Computed values

According to r2SCAN+rVV10, AlS<sub>4</sub>Ta [P2/m, #10] has a bulk modulus divided by modulus of rigidity of 1.87, a P-wave velocity V<sub>P</sub> of 3.87 km/s, a transverse acoustic velocity of 2.16 km/s, a v<sub>m</sub> of 2.41 km/s, a Debye temperature of 262 K and a κ<sub>L</sub>,min of 0.61 W m-1 K-1.